{"formula": "cubic NiP2", "sg": "Pa-3", "case": "(201) surface, no spin", "xc": "r²SCAN", "surface energy per unit area [J m⁻²]": 1.50}